First-principles data

Compound, Symmetry, Theory, Result
CdP2, I4122, PBEsol, shear modulus (VRH average) 28.15 GPa; Young's modulus (Voigt–Reuss–Hill average) 72.01 GPa; elastic constant C11 64.70 GPa; elastic constant C12 45.87 GPa; elastic constant C13 40.91 GPa; elastic constant C33 115.6 GPa
trigonal CoCuSn2, No. 164, MACE-MPA-0 (machine-learned potential), shear modulus (VRH average) 36.35 GPa; Young's modulus (Voigt–Reuss–Hill average) 96.67 GPa; elastic constant C11 137.7 GPa; elastic constant C12 81.94 GPa; elastic constant C13 63.96 GPa; elastic constant C33 156.1 GPa
monoclinic Al4LaLuO12Sc2, No. 12, MACE-MPA-0 (machine-learned potential), shear modulus (VRH average) 82.01 GPa; Young's modulus (Voigt–Reuss–Hill average) 211.3 GPa; maximum zone-centre vibrational frequency of the computational cell 785.3 cm-1; alloy formation enthalpy from the P-3m1 parent compounds LaScAl2O6 and LuScAl2O6 -6.157 meV/atom; VRH Poisson's ratio 0.288; polycrystalline longitudinal sound velocity 7.348 km/s
monoclinic CGeSi9Sn, No. 8, PET-OMAD-S (machine-learned potential), shear modulus (VRH average) 48.37 GPa; Young's modulus (Voigt–Reuss–Hill average) 122.6 GPa; maximum zone-centre vibrational frequency of the computational cell 649.6 cm-1; VRH Poisson's ratio 0.268; Vickers hardness HV from an empirical formula 7.304 GPa; polycrystalline longitudinal sound velocity 6.830 km/s
monoclinic HfNiSi4Ti2, No. 6, PET-OMat-S (machine-learned potential), shear modulus (VRH average) 47.64 GPa; Young's modulus (Voigt–Reuss–Hill average) 125.6 GPa; VRH Poisson's ratio 0.318
Ga4Al3PAs6, R3m, PET-OMat-S+D3(BJ) (machine-learned potential), shear modulus (VRH average) 40.53 GPa; Young's modulus (Voigt–Reuss–Hill average) 102.1 GPa; elastic constant C11 132.8 GPa; elastic constant C12 43.57 GPa; elastic constant C13 35.69 GPa; elastic constant C33 142.0 GPa
monoclinic Fe2MnNi3, No. 10, PET-OMat-S (machine-learned potential), shear modulus (VRH average) 67.05 GPa; Young's modulus (Voigt–Reuss–Hill average) 169.4 GPa; VRH Poisson's ratio 0.263; polycrystalline longitudinal sound velocity 5.008 km/s; polycrystalline transverse sound velocity 2.840 km/s; θD^el 417.6 K
LaPtGa, P-62m, PET-MAD-S 1.6 (machine-learned potential), shear modulus (VRH average) 27.19 GPa; Young's modulus (Voigt–Reuss–Hill average) 73.50 GPa; elastic constant C11 100.3 GPa; elastic constant C12 62.58 GPa; elastic constant C13 73.00 GPa; elastic constant C33 142.8 GPa